Calculated properties

At the OFR2 level, Y2Fe2CSi2 (C2/m) shows a density of states within about 0.4 eV of the Fermi level of 0.476 states/eV per atom.
According to BEEF-vdW, PdSi3P2 (P1) has a volume of 17.6 Å³ per atom.
At the AM05 level, Ti3AlC (Pm-3m) shows a density of states within about 0.4 eV of the Fermi level of 0.678 states/eV per atom.
According to r²SCAN, the point defect S_Cl in a sheet of RuTlOCl4 (substitution level 1/16) (remark: doubtful) has a work function of 6.77 eV.
According to r²SCAN, Ca2La3Ir2 (C2/m, No. 12) has a calculated band gap of 0.00 eV.
According to r²SCAN, CsNa5Bi2 (P3m1, No. 156) (remark: doubtful: it includes the strain energy of another functional's geometry) has a formation energy of -0.48 eV per atom.
According to r2SCAN+rVV10, the La2NiAu2 (010) surface (C2/m, No. 12) (4.0-Å-thick slab) (remark: doubtful: it includes the strain energy of another functional's geometry) has a surface energy of 1.22 J/m².
At the rSCAN level, the point defect Lu_Ti (8-fold site) in Ti5Sn3 (P6_3/mcm, No. 193) (substitution level 1/20) shows a density of states within about 0.4 eV of the Fermi level of 0.860 states/eV per atom.
At the rVV10 level, the point defect V_Br⁰ (site 2 of 2) in Ga2PbBr6 (R3, No. 146) (36 atoms/cell) shows a net spin moment of the cell of 1 μB and a largest spin moment on one atom of 0.176 μB.
According to HSE06+D3(BJ), a sheet of TiTe5 (Cmcm) (1 layer) (remark: doubtful) has a work function of 4.32 eV.
According to r²SCAN, the point defect Ir_Co⁰ in ScIrCoB2 (I-4m2, No. 119) (25 atoms/cell) has a mean outward shift of the defect site's first shell of neighbours of 0.056 Å and a largest shift of a host atom of 0.060 Å.
According to SevenNet-0 (machine-learned potential), HfMnAu4 (P4/mmm, No. 123) has a shear modulus (Hill average) of 22.93 GPa, a Young's modulus (Hill average) of 65.44 GPa, an elastic constant C11 of 159.1 GPa, an elastic constant C12 of 131.2 GPa, an elastic constant C13 of 144.4 GPa and an elastic constant C33 of 223.5 GPa.
At the GGA-PBEsol level, the In2Al3P4Sb (010) surface (Cm, No. 8) (8.2-Å-thick slab) shows an electron affinity of 4.23 eV.
According to GGA-PBEsol, the LaCu2P2 (101) surface (I4/mmm, No. 139) (11.0-Å-thick slab) has a density of states within about 0.2 eV of the Fermi level of 0.314 states/eV per atom.
At the optB86b-vdW level, Ru4Pd4Sb3As (P-43m, No. 215) shows a volume of 17.9 Å³ per atom.
According to r²SCAN, the LaSc2Rh9 (100) surface (C2/m, No. 12) (8.4-Å-thick slab) has a work function of 4.35 eV.